Calculated properties

At the r2SCAN+rVV10 level, Cs3KCdCl6 [R-3c] shows a Vzz at the Cs nucleus of -4.80 ×10²¹ V/m², a ηQ(Cs) of 0.70, a magnitude of e²qQ/h at the Cs site of 0.398 MHz, a highest nuclear quadrupole resonance frequency of cesium of 0.081 MHz, a Vzz at the K nucleus of -2.15 ×10²¹ V/m² and a ηQ(K) of 0.00.